1. Cu_i in amorphous Al3O3N, Fermi energy at midgap: r²SCAN (remark: not checked against measurements; a learned potential made the glass) preferred charge state 1 e
2. hexagonal silicon carbide [No. 186], Si vacancy at the C core of the basal 30° Shockley partial, 4H polytype, Burgers vector 1/3⟨1-100⟩, line along ⟨11-20⟩, glide plane (0001), core structure: glide set, with its core atoms paired along the line, one defect per 12.3 Å of line: HSE06 on r²SCAN geometries (remark: not checked against measurements; a neighbour fills the vacancy at the core or in the bulk) ground-state charge of the core-segregated defect with E_F at the middle of the band gap 0.00 e, equilibrium charge state q in the bulk for E_F = E_VBM + E_g/2 1 e, core-site defect level (+1/0) above bulk E_v 1.36 eV, core-site defect level (0/-1) above bulk E_v 2.06 eV, bulk defect level (+2/+1) above E_v 1.31 eV, bulk defect level (+1/-1) above E_v 2.05 eV
3. Mo_i in amorphous Si4O5N2, Fermi energy at midgap: r²SCAN (remark: not checked against measurements; a learned potential made the glass; no lower charge was tried) preferred charge state 0.00 e
4. extra Ba atom in amorphous fluorosilicate glass (SiOF) with 7% F, Fermi energy at midgap: r²SCAN (remark: not checked against measurements; the glass is a bond-switching model) preferred charge state 2 e
5. an extra Cu atom in amorphous SiOₓ with x = 1.75, Fermi level at mid-gap: PBEsol on r²SCAN geometries (remark: not checked against measurements; the glass is a bond-switching model) preferred charge state 1 e
6. densified a-SiO2 with one extra Na atom, Fermi energy at midgap: DD-PBE0 on r²SCAN geometries (remark: not checked against measurements; the glass is a bond-switching model) preferred charge state 1 e
7. an extra Tl atom in organosilicate glass (SiCOH) with two methyl groups to three Si, Fermi level at mid-gap: r²SCAN (remark: not checked against measurements; the glass is a bond-switching model) preferred charge state 1 e
8. an extra Bi atom in organosilicate glass (SiCOH) with CH2 as a quarter of its bridges, Fermi level at mid-gap: r²SCAN (remark: not checked against measurements; the glass is a bond-switching model) preferred charge state 0.00 e